Computed values

Compound, Symmetry, System, Theory, Remark, Result, expt.
ReNbMo2S8, P-6m2, -, GGA-PBE, -, mean density of states in a window of roughly ±0.4 eV centred on E_F 0.391 states/eV per atom; spin polarization P close to the Fermi level 10.73 %; highest spin moment of any atom 0.402 μ_B, -
tetragonal InGa6AlN8, P-42m, +1.2% isotropic strain within the (001) plane, GGA-PBE, -, energy difference ΔE with respect to the unstrained lattice 2.146 meV atom⁻¹; average of the two in-plane principal stresses (tension taken as positive) 2.608 GPa, -
rhombohedral ScSbSe2Te, R3m, -, PBE+D3(BJ), -, atomic volume 26 Å^3/atom, -
monoclinic Hf2NbTi3C6, C2/m, -2.4% isotropic strain within the (001) plane, MACE-MPA-0 (machine-learned potential), -, atomic volume 11 Å^3/atom, -
Mg2TiGeO6, R3, "-3% biaxial strain in the (0001) plane, other dimensions held", GGA-PBE, doubtful: the differences between the cells may be largely numerical noise or rounding, harmonic average of the effective mass of holes over crystal directions 1.348 m0, -
monoclinic SiGe5N8, Pm, -2% isotropic strain within the (010) plane, PET-OMAD-S+D3(BJ) (machine-learned potential), -, energy difference ΔE with respect to the unstrained lattice 12.56 meV atom⁻¹; average of the two in-plane principal stresses (tension taken as positive) -8.552 GPa, -
InAlSb2, P-4m2, -, revPBE+D3(BJ), -, Debye characteristic temperature from elastic data 231.8 K, -
wurtzite ZnS, P63mc, +2.4% biaxial strain in the (0001) plane, LDA, -, "theoretical direct gap E_g,dir 1.660 eV", "unstrained ZnS (2H, P63mc): band gap 3.91 eV (2 K, gap at Gamma)"
orthorhombic BaSrTiZrO6, Pmmm, -, SevenNet-0 (machine-learned potential), -, formation energy per atom -3.2 eV atom⁻¹, -
hexagonal TaWCo6, P-6m2, -1% isotropic strain within the (10-10) plane, GGA-PBE, -, spin polarization P close to the Fermi level 12.51 %; energy difference ΔE with respect to the unstrained lattice 3.855 meV atom⁻¹; average of the two in-plane principal stresses (tension taken as positive) -4.914 GPa, -
trigonal Mg2ZnO3, P-3m1, +2.4% isotropic strain within the (0001) plane, HSE06@PBE, -, theoretical electronic band gap 5.0 eV, -
hexagonal Sc6VTe2, P-62m, -, MACE-MPA-0 (machine-learned potential), -, atomic volume 22 Å^3/atom, -
cubic Cu (copper), Fm-3m, -, RPBE, -, mean density of states in a window of roughly ±0.2 eV centred on E_F 0.320 states/eV per atom; mean Fermi velocity ⟨v_F⟩ 10.51 10⁵ m/s, -
hexagonal TaPbSe2, P-6m2, under 3 GPa pressure, revPBE, -, mean density of states in a window of roughly ±0.2 eV centred on E_F 0.424 states/eV per atom; mean Fermi velocity ⟨v_F⟩ 5.009 10⁵ m/s, -
rhombohedral MnZnC2O6, R-3, -, r²SCAN, -, formation energy per atom -1.7 eV atom⁻¹, -
R-niobium pentoxide, C2/m, "uniaxial ε_[100] = +2%, ε_⊥ = 0", PW91, -, electron effective mass m* 0.67 m0, "Nb2O5 (α): electron mass 4 m_e (oxygen-deficient, n-type, Seebeck effect)"
BaCaMgTeO6, F-43m, on the lattice of BaSrMgTeO6, r²SCAN, -, electron effective mass m* 0.38 m0, -
trigonal TaNbN2, P3m1, -, WC, doubtful: it includes the strain energy of another functional's geometry, formation energy per atom -1.3 eV atom⁻¹, -
trigonal YInAlN3, P-3m1, "ordered, space group P-3m1, 33% unlike pairs", GGA-PBE, -, longitudinal sound velocity v_l (polycrystalline) 6.771 km s⁻¹; polycrystalline shear wave velocity 3.631 km s⁻¹; Debye characteristic temperature from elastic data 525.9 K, -
rhombohedral Li2MgSnGe2, R3m, -0.8% isotropic strain within the (0001) plane, GGA-PBE, -, strain along the (0001) plane normal 0.365 %, -
rhombohedral BiScO3 (bismuth scandate), R3m, -, LAK, -, theoretical electronic band gap 3.4 eV, -
CuCr4AlTe8, F-43m, -2.4% uniaxial strain along [110], GGA-PBE, -, magnetic moment per atom 0.9 μB per atom, -
monoclinic FeCoGeSi, P2_1, +0.5% isotropic strain within the (001) plane, GGA-PBE, -, longest Si–neighbour distance in the first coordination sphere 2.879 Å; strain along the (001) plane normal -0.416 %, -
monoclinic Pb3Si4C5Ge2, Cm, using the Sn3Si4C5Ge2 cell parameters, r²SCAN, -, mean nearest-neighbour distance 2.030 Å; average first-shell bond length around the Pb site 2.352 Å, -